Simulation summary

Formula; Space group; Case; Method; Remark; Result
gas-phase ion-pair formation e⁻ + YCl2(NHtBu) → YCl(NHtBu)⁺ (rearranged) + Cl⁻ + e⁻; -; -; ωB97M-V//ωB97X-D3(BJ); not checked against measurements; thermochemical threshold energy at 0 K 7.36 eV
short-circuited Mo(111)/Hf0.5Zr0.5O2(001)/Mo(111) capacitor with a polar Pca2_1 film; -; sharp-interface monodomain model, 8 cation planes, ordered alloy supercell, Mo (bcc, Im-3m) strained to the film's in-plane cell, cubic fluorite reference for P; RPBE on r2SCAN+rVV10 geometries; "the same calculation in r2SCAN+rVV10 missed its lab check; the electrode is strained by up to 6.3%; an electrode reconstructed; includes any change in the interface's bonding"; change in the electron barrier on polarization switching (pointing away from the electrode minus toward it) -1.05 eV
SiH3(NMe2) adsorbed on bare monoclinic ZrO2(001); -; 0.93 intact molecules per nm²; RPBE-D3//r2SCAN+rVV10; "not checked against measurements; the surface is metastable, as it has a lower form; at best metastable, as a reacted form is lower in r2SCAN+rVV10"; adsorption energy (negative if bound) -1.26 eV
HfO2; Pca21; Mg on Hf's site next to Sc on Hf's site, charge 0, spin 1/2, about C1 symmetry, nucleus: Sc with 6 O at 2.02 to 2.26 Å, part of the defect, 4.17 Å from the atom with the most spin; HSE06; "transition-metal guests' couplings missed their lab check; a lower, rearranged state exists; the electron may be partly the host's own"; "isotropic ⁴⁵Sc hyperfine coupling a -0.27 MHz; axial ⁴⁵Sc hyperfine coupling b (A∥ = a + 2b) 0.43 MHz"
adsorbate-free InAs(110); -; "etch step *In + *AsH2 + HF(g) → *In-F + AsH3(g) (HF turning AsH2 into AsH3; once the site has reacted with 2 HF), cell area 1.57 nm²"; r2SCAN+rVV10; "the saddle covers only a later part of the step; charges from the smooth valence density"; "Bader charge of the reacting As atom at the transition state 0.35 e; Bader charge of the reacting F atom at the transition state -0.74 e; Bader charge of the reacting H atom at the transition state 0.30 e"
β-Ga2O3; -; Mg_Ga-Zn_Ga associate, charge 0, spin 1, on the Ga site with 4 O at a mean 1.84 Å and the Ga site with 6 O at a mean 2.00 Å, about C1 symmetry, nucleus: Ga with 4 O at 1.81 to 1.89 Å, 1.89 Å from the atom with the most spin; HSE06; "the ground state is unsure; the isotropic part lacks core polarization"; "isotropic ⁶⁹Ga hyperfine coupling a -37.7 MHz; axial ⁶⁹Ga hyperfine coupling b (A∥ = a + 2b) -0.57 MHz"
wurtzite AlN; P63mc; Y on Al's site, charge +1, spin 1/2, about Cs symmetry, nucleus: N with 4 Al at 1.85 to 1.91 Å, 2.78 Å from the atom with the most spin, mean of 2 alike; HSE06; -; "isotropic ¹⁴N hyperfine coupling a 2.98 MHz; axial ¹⁴N hyperfine coupling b (A∥ = a + 2b) 3.87 MHz; quadrupole coupling eQVzz/h of ¹⁴N 0.19 MHz; field-gradient asymmetry η 0.66; net spin on the atom (in its Voronoi cell) 0.068 electrons; net s spin on the atom (in its PAW sphere) 0.002 electrons"
Si diffusion along the Σ11 (332)[1-10] symmetric tilt grain boundary in bcc Mo; -; -; PBEsol; the same calculation in r2SCAN missed its lab check; "energy of the substitutional Si above the most stable state of Si there 0.00 eV; energy of the pair of substitutional Si and a vacancy on Mo sites above the most stable state of Si there 1.31 eV; energy of the Si interstitial or interstitialcy above the most stable state of Si there 0.67 eV"